DFT results

Q: What does r²SCAN+U+rVV10 give for CsSrTiI6 in P1?
A: The electron density-of-states effective mass is 4.6 mₑ, the effective density of states for electrons at room temperature is 2.5e+20 cm⁻³, the separation between the lowest conduction band and the next one of the same spin is 0.06 eV, the energy offset to the CBM of the other spin channel is 0.70 eV, the effective hole mass is 4.4 mₑ and the valence-band density-of-states effective mass is 3.1 mₑ.

Q: What does r²SCAN+rVV10 give for RaCdOSe in P63mc?
A: The electron density-of-states effective mass is 0.21 mₑ, the effective density of states for electrons at room temperature is 2.4e+18 cm⁻³, the ΔE to next CB is 0.56 eV, the effective hole mass is 2.9 mₑ, the valence-band density-of-states effective mass is 9.2 mₑ and the VB effective density of states at room temperature is 7e+20 cm⁻³.

Q: What does DFT (r2SCAN) give for BaPd2F6 in I4/mmm?
A: The electron density-of-states effective mass is 4.7 mₑ, the effective density of states for electrons at room temperature is 2.6e+20 cm⁻³, the separation between the lowest conduction band and the next one of the same spin is 0.00 eV, the effective hole mass is 2.5 mₑ, the valence-band density-of-states effective mass is 5.9 mₑ and the VB effective density of states at room temperature is 3.6e+20 cm⁻³.

Task: estimate the r²SCAN+rVV10 result for CsLiHgTe2 in I-4m2.
Answer: electron density-of-states effective mass 0.16 mₑ, effective density of states for electrons at room temperature 1.6e+18 cm⁻³, ΔE to next CB 1.83 eV, effective hole mass 0.93 mₑ, valence-band density-of-states effective mass 1.2 mₑ and VB effective density of states at room temperature 3.4e+19 cm⁻³

Q: What does DFT (r2SCAN) give for potassium aurate in Cmcm?
A: The electron density-of-states effective mass is 2.5 mₑ, the effective density of states for electrons at room temperature is 9.9e+19 cm⁻³, the ΔE to next CB is 0.00 eV, the effective hole mass is 2.7 mₑ, the valence-band density-of-states effective mass is 5.1 mₑ and the VB effective density of states at room temperature is 2.9e+20 cm⁻³.

Task: estimate the DFT (r2SCAN) result for AgCuF3 in P-1.
Answer: electron density-of-states effective mass 13 mₑ, effective density of states for electrons at room temperature 1.2e+21 cm⁻³, separation between the lowest conduction band and the next one of the same spin 0.00 eV, effective hole mass 5.7 mₑ, valence-band density-of-states effective mass 11 mₑ and VB effective density of states at room temperature 9.4e+20 cm⁻³

Q: What does r²SCAN+rVV10 give for Cs2LiAmI6 in Fm-3m?
A: The electron density-of-states effective mass is 1.8 mₑ, the effective density of states for electrons at room temperature is 5.8e+19 cm⁻³, the separation between the lowest conduction band and the next one of the same spin is 3.24 eV, the energy offset to the CBM of the other spin channel is 2.88 eV, the effective hole mass is 1.5 mₑ and the valence-band density-of-states effective mass is 3.5 mₑ.

Q: What does r²SCAN+U give for RbCo2F6 in C2/m?
A: The electron density-of-states effective mass is 11 mₑ, the effective density of states for electrons at room temperature is 9.7e+20 cm⁻³, the separation between the lowest conduction band and the next one of the same spin is 0.01 eV, the effective hole mass is 8.1 mₑ, the valence-band density-of-states effective mass is 12 mₑ and the VB effective density of states at room temperature is 1e+21 cm⁻³.

Q: What does DFT (r2SCAN) give for Sr3LaNb3O12 in R3?
A: The electron density-of-states effective mass is 2.5 mₑ, the effective density of states for electrons at room temperature is 1e+20 cm⁻³, the ΔE to next CB is 0.06 eV, the effective hole mass is 4.3 mₑ, the valence-band density-of-states effective mass is 7.9 mₑ and the VB effective density of states at room temperature is 5.5e+20 cm⁻³.

Q: What does r²SCAN+rVV10 give for RbBiCuBr6 in P1?
A: The electron density-of-states effective mass is 11 mₑ, the effective density of states for electrons at room temperature is 8.9e+20 cm⁻³, the separation between the lowest conduction band and the next one of the same spin is 2.61 eV, the effective hole mass is 11 mₑ, the valence-band density-of-states effective mass is 9.5 mₑ and the VB effective density of states at room temperature is 7.4e+20 cm⁻³.

Task: estimate the DFT (r2SCAN) result for matteuccite (NaHSO4·H2O).
Answer: electron density-of-states effective mass 0.55 mₑ, effective density of states for electrons at room temperature 1e+19 cm⁻³, ΔE to next CB 2.48 eV, effective hole mass 13 mₑ, valence-band density-of-states effective mass 13 mₑ and VB effective density of states at room temperature 1.2e+21 cm⁻³

Q: What does r²SCAN+U give for CaNi2(P2O7)2 in P1?
A: The electron density-of-states effective mass is 16 mₑ, the effective density of states for electrons at room temperature is 1.6e+21 cm⁻³, the separation between the lowest conduction band and the next one of the same spin is 0.15 eV, the effective hole mass is 12 mₑ, the valence-band density-of-states effective mass is 7.7 mₑ and the VB effective density of states at room temperature is 5.4e+20 cm⁻³.